Simulation summary

crystal; case; functional; remark; result
pristine TiN(100); "reaction Ru(chd)(CO)3 → C9H7O3Ru* + H* (by C-H scission, on the surface's metal atoms; Ru(chd)(CO)3 = tricarbonyl(1,3-cyclohexadiene)ruthenium) at a full inhibitor layer of butylphosphonic acid (bound by BuPO3H2 → PC4H10O3* + ½ H2; 5.6 per nm²), 1.78 nm² surface unit cell, gas-phase pressure of 10 Pa"; transition-state theory on r²SCAN+rVV10; "not checked against measurements; a surface atom is drawn up, over an unknown barrier; from a constrained structure, not a true saddle; its electronic state is in doubt; with estimated vibrations"; "log10 of the prefactor of the reaction from the adsorbed state in s⁻¹ (250 °C) 12.3; log10 of the rate constant of the reaction from the adsorbed state in s⁻¹ (250 °C) -79.6"
amorphous HfO2 film surface with an areal OH density of 6.7/nm²; "reaction O-H* + HfCp(NMe2)3 → O-Hf(C5H5)(NMe2)2* + HNMe2 (HfCp(NMe2)3 = (cyclopentadienyl)tris(dimethylamido)hafnium) at a full inhibitor layer of butanethiol (bound by BuSH + OH* → C4H9S* + H2O; 3.3 per nm²), 1.19 nm² surface unit cell, gas-phase pressure of 10 Pa"; transition-state theory on r²SCAN+rVV10; "not checked against measurements; one patch of a glass that a learned potential made; with estimated vibrations"; "log10 of the prefactor of the reaction from the adsorbed state in s⁻¹ (250 °C) 11.7; log10 of the rate constant of the reaction from the adsorbed state in s⁻¹ (250 °C) -2.8"
Ru(0001) (clean surface); "reaction [C5H9O2]* + HfCp(NMe2)3 → NMe2* + [C5H9O2]Hf(C5H5)(NMe2)2* (HfCp(NMe2)3 = (cyclopentadienyl)tris(dimethylamido)hafnium) at a full inhibitor layer of pivalic acid (bound by tBuCOOH → C5H9O2* + ½ H2; 3.8 per nm²), 1.57 nm² surface unit cell, gas-phase pressure of 10 Pa"; transition-state theory on r²SCAN+rVV10; "not checked against measurements; from a constrained structure, not a true saddle; with estimated vibrations"; "log10 of the prefactor of the reaction from the adsorbed state in s⁻¹ (250 °C) 8.4; log10 of the rate constant of the reaction from the adsorbed state in s⁻¹ (250 °C) -29.6"
amorphous TiO2 with 4.1 OH per nm²; "reaction O-H* + Hf(NMe2)4 → O-Hf(NMe2)3* + HNMe2 (Hf(NMe2)4 = tetrakis(dimethylamido)hafnium) at a full inhibitor layer of (dimethylamino)trimethylsilane (bound by SiMe3(NMe2) + H* → SiC3H9* + C2H7N; 3.4 per nm²), less one molecule per cell,, 1.46 nm² cell, gas at 10 Pa"; transition-state theory on r²SCAN+rVV10; "not checked against measurements; one patch of a glass that a learned potential made; with estimated vibrations"; "log10 of the prefactor of the reaction from the adsorbed state in s⁻¹ (250 °C) 9.1; log10 of the rate constant of the reaction from the adsorbed state in s⁻¹ (250 °C) 9.3; log10 of the reverse rate constant in s⁻¹ (250 °C) 3.1; Arrhenius activation energy of desorption of the gaseous product (250 °C) 0.62 eV; log10 of the prefactor of desorption of the gaseous product in s⁻¹ (250 °C) 18.0; log10 of the rate constant of desorption of the gaseous product in s⁻¹ (250 °C) 12.1"
W(110) (clean surface); "reaction Hf(NEtMe)4 → Hf(NEtMe)3* + NEtMe* (Hf(NEtMe)4 = tetrakis(ethylmethylamido)hafnium) at a full inhibitor layer of ethanol (bound by EtOH → C2H5O* + ½ H2; 6.7 per nm²), 1.48 nm² surface unit cell, gas-phase pressure of 10 Pa"; transition-state theory on r²SCAN+rVV10; "not checked against measurements; from a constrained structure, not a true saddle; the inhibitors move aside, over an unknown barrier; with estimated vibrations"; "log10 of the prefactor of the reaction from the adsorbed state in s⁻¹ (250 °C) 9.6; log10 of the rate constant of the reaction from the adsorbed state in s⁻¹ (250 °C) -44.6"
amorphous SiO2 film surface with an areal OH density of 4.1/nm²; "reaction WF6 → WF5* + F* at a full inhibitor layer of bis(dimethylamino)dimethylsilane (bound by SiMe2(NMe2)2 + H* → SiC4H12N* + C2H7N; 2.1 per nm²), 1.45 nm² surface unit cell, gas-phase pressure of 10 Pa"; transition-state theory on r²SCAN+rVV10; "not checked against measurements; an unconfirmed saddle; one patch of a glass that a learned potential made; the slab has a lower form; with estimated vibrations"; "log10 of the prefactor of the reaction from the adsorbed state in s⁻¹ (400 °C) 10.6; log10 of the rate constant of the reaction from the adsorbed state in s⁻¹ (400 °C) 0.2"
Si(110), with one H on each top Si atom; reaction Si-H* + Si2H6 → Si-SiH2(SiH3)* + H2, 1.25 nm² cell, gas at 10 Pa; transition-state theory on r²SCAN+rVV10; "this method missed its lab check on sticking probabilities; with estimated vibrations"; "log10 of the prefactor of the reaction from the adsorbed state in s⁻¹ (250 °C) 12.0; log10 of the rate constant of the reaction from the adsorbed state in s⁻¹ (250 °C) -11.8"
Mo(110) surface covered by half a monolayer of oxygen on triply coordinated sites in a (2×1) pattern; "reaction Hf(NMe2)4 → C8H23HfN4* + H* (by C-H scission, with the H going to the surface's O; Hf(NMe2)4 = tetrakis(dimethylamido)hafnium), 1.12 nm² surface unit cell, gas-phase pressure of 10 Pa"; transition-state theory on r²SCAN+rVV10; "this method missed its lab check on sticking probabilities; crowded by its periodic images; other bonds change too; the adsorbed molecule has a nearly broken bond; with estimated vibrations"; "log10 of the prefactor of the reaction from the adsorbed state in s⁻¹ (250 °C) 12.6; log10 of the rate constant of the reaction from the adsorbed state in s⁻¹ (250 °C) -0.7"
amorphous Al2O3 film surface with an areal OH density of 7.2/nm²; reaction Hf(NO3)4 → Hf(NO3)3* + NO3*, 1.11 nm² surface unit cell, gas-phase pressure of 10 Pa; transition-state theory on r²SCAN+rVV10; "this method missed its lab check on sticking probabilities; a lower path may exist; includes a surface proton's move; one patch of a glass that a learned potential made; other bonds change too; the slab has a lower form; with estimated vibrations"; "log10 of the prefactor of the reaction from the adsorbed state in s⁻¹ (250 °C) 13.0; log10 of the rate constant of the reaction from the adsorbed state in s⁻¹ (250 °C) -4.1"
AlN(0001) fully covered by NH2 and NH3 in a 3:1 ratio, one per top Al site; reaction N-H* + Ru(EtCp)(NC4H4) → N-Ru(NC4H4)* + EtCpH (Ru(EtCp)(NC4H4) = (ethylcyclopentadienyl)(pyrrolyl)ruthenium), 1.00 nm² surface unit cell, gas-phase pressure of 10 Pa; transition-state theory on r²SCAN+rVV10; "this method missed its lab check on sticking probabilities; a higher saddle may lie on the way; a lower path may exist; crowded by its periodic images; the polar slab has an unscreened field; with estimated vibrations"; "log10 of the prefactor of the reaction from the adsorbed state in s⁻¹ (250 °C) 13.6; log10 of the rate constant of the reaction from the adsorbed state in s⁻¹ (250 °C) -10.7"
native oxide of tungsten, modeled as amorphous WO3 with 4.1 OH per nm²; reaction Hf(OtBu)4 → Hf(OtBu)3* + OtBu* (Hf(OtBu)4 = tetrakis(tert-butoxo)hafnium), 1.46 nm² surface unit cell, gas-phase pressure of 10 Pa; transition-state theory on r²SCAN+rVV10; "this method missed its lab check on sticking probabilities; a higher saddle may lie on the way; one patch of a glass that a learned potential made; with estimated vibrations"; "log10 of the prefactor of the reaction from the adsorbed state in s⁻¹ (250 °C) 11.5; log10 of the rate constant of the reaction from the adsorbed state in s⁻¹ (250 °C) 10.6"
amorphous Si3N4 with surface densities of 4.3 NH2 and 4.3 NH per nm²; reaction N-H* + B2H6 → N-B2H5* + H2, 1.16 nm² surface unit cell, gas-phase pressure of 10 Pa; transition-state theory on r²SCAN+rVV10; "this method missed its lab check on sticking probabilities; a higher saddle may lie on the way; its edge-sharing tetrahedra may be unusually reactive; one patch of a glass that a learned potential made; other bonds change too; the saddle may be that of another motion; the slab has a lower form; with estimated vibrations"; "log10 of the prefactor of the reaction from the adsorbed state in s⁻¹ (250 °C) 11.6; log10 of the rate constant of the reaction from the adsorbed state in s⁻¹ (250 °C) -6.4"
Cu(111) (clean surface); "reaction [C8H17S]* + HfCp(NMe2)3 → NMe2* + [C8H17S]Hf(C5H5)(NMe2)2 (HfCp(NMe2)3 = (cyclopentadienyl)tris(dimethylamido)hafnium) at a full inhibitor layer of 1-octanethiol (bound by OctSH → C8H17S* + ½ H2; 6.1 per nm²), less one molecule per cell,, 1.48 nm² surface unit cell, gas-phase pressure of 10 Pa"; transition-state theory on r²SCAN+rVV10; "not checked against measurements; a lower path may exist; from a constrained structure, not a true saddle; with estimated vibrations"; "log10 of the prefactor of the reaction from the adsorbed state in s⁻¹ (250 °C) 12.7; log10 of the rate constant of the reaction from the adsorbed state in s⁻¹ (250 °C) -47.4"
Co(0001) (clean surface); "reaction [C5H14NSi]* + Ru(EtCp)2 → EtCp* + [C5H14NSi]Ru(EtCp)* (Ru(EtCp)2 = bis(ethylcyclopentadienyl)ruthenium) at a full inhibitor layer of (dimethylamino)trimethylsilane (bound by SiMe3(NMe2) → SiC5H14N* + ½ H2; 2.0 per nm²), less one molecule per cell,, 1.47 nm² surface unit cell, gas-phase pressure of 10 Pa"; transition-state theory on r²SCAN+rVV10; "not checked against measurements; from a constrained structure, not a true saddle; with estimated vibrations"; "log10 of the prefactor of the reaction from the adsorbed state in s⁻¹ (250 °C) 13.1; log10 of the rate constant of the reaction from the adsorbed state in s⁻¹ (250 °C) -25.3"
hydroxylated monoclinic ZrO2(-111) facet bearing 4.5 bridging OH groups per square nanometer; reaction MoO2Br2 → MoO2Br* + Br*, 1.33 nm² surface unit cell, gas-phase pressure of 10 Pa; transition-state theory on r²SCAN+rVV10; "this method missed its lab check on sticking probabilities; an approximate top, which may be no true saddle; an unconfirmed saddle; includes a rearrangement of the surface; the adsorbed molecule has a nearly broken bond; with estimated vibrations"; "log10 of the prefactor of the reaction from the adsorbed state in s⁻¹ (250 °C) 12.0; log10 of the rate constant of the reaction from the adsorbed state in s⁻¹ (250 °C) 11.4"
Pt(111) (clean surface); "reaction MoCl5 → MoCl4* + Cl* at a full inhibitor layer of acetylacetone (enol) (bound by Hacac → C5H7O2* + ½ H2; 2.4 per nm²), 1.67 nm² surface unit cell, gas-phase pressure of 10 Pa"; transition-state theory on r²SCAN+rVV10; "not checked against measurements; a higher saddle may lie on the way; a surface atom is drawn up, over an unknown barrier; an unconfirmed saddle; the inhibitors move aside, over an unknown barrier; with estimated vibrations"; "log10 of the prefactor of the reaction from the adsorbed state in s⁻¹ (400 °C) 13.2; log10 of the rate constant of the reaction from the adsorbed state in s⁻¹ (400 °C) -1.3"